[r2SCAN+D3(BJ)] (001) Br2 I4 Rb2 Tc1 surface [No. 12], 12.6 Å slab: surface energy = 0.17 J/m²
[LDA] Ag1 Zn2 Zr1 [No. 63]: computed energy band gap = 0.00 eV
[r2SCAN+SOC] Nb2Se [C2/m] (remark: doubtful: it includes the strain energy of another functional's geometry): ΔH_f = -0.62 eV atom⁻¹
[HSE12s] Al1 In2 Mg9 [No. 123], neutral Mg-site vacancy (site 1 of 4), 48-atom supercell: density of states within about 0.4 eV of the Fermi energy = 0.372 states/eV per atom
[r2SCAN] TaW5 [C2/m], (100) surface, 14.3 Å film: average nearest-neighbour interatomic distance = 2.694 Å, vertical distance between the film's topmost and bottommost nuclei = 12.59 Å, min. internuclear distance = 2.575 Å
[LDA] Mo1 Se6 Sn1 W1 [No. 8]: density of states within about 0.4 eV of the Fermi energy = 0.296 states/eV per atom
[PBEsol] Au3 In1 Pd3 Sb1 [No. 6]: ΔH_f = -0.26 eV atom⁻¹
[HSE06] Cr1 Cu2 S4, 2D slab: computed width of the largest electronic gap close to E_F = 1.199 eV, computed electronic gap between occupied and empty levels = 1.199 eV
[HSEsol] Mg3PdZn [C2/m], (110) surface, 8.7 Å film: work function Φ = 3.49 eV
[PBEsol] As2 Au1 Cu1 K4 [No. 12], neutral K-site vacancy, relative to the pure elements, supercell of 32 atoms: formation energy = 1.30 eV
[PET-OMat-S (machine-learned potential)] (11-20) ordered Ga0.25Al0.75P0.25Sb0.75 surface [No. 160], 8.5 Å slab: surface energy = 0.48 J/m²
[PBEsol] MgCd3SeTe3 [Pmm2], neutral Cd vacancy (site 2 of 3), 32-atom cell, from the pure elements: formation energy = 2.81 eV
[LDA] (101) La1 Sc5 Zn4 surface [No. 123], 6.5 Å slab: density of states within about 0.2 eV of the Fermi energy = 1.301 states/eV per atom
[r2SCAN+rVV10] Ti3Rh2Pd [P4/mmm], (101) surface, 11.2 Å film: density of states within about 0.2 eV of the Fermi energy = 0.884 states/eV per atom
[PBEsol] Ag2 Se1 Si1 Sr1 Te3 [No. 1]: G_H = 10.80 GPa, E_VRH = 29.37 GPa, ν_VRH = 0.360, longitudinal sound velocity v_l (polycrystalline) = 2.888 km s⁻¹, transverse acoustic velocity v_T in polycrystalline form = 1.351 km s⁻¹, θ_D from elastic constants = 149.4 K
[r2SCAN] Ag1 As1 O1 S1 [No. 4]: unit-cell edge length a = 6.338 Å, b-axis length = 4.580 Å, unit-cell edge length c = 11.52 Å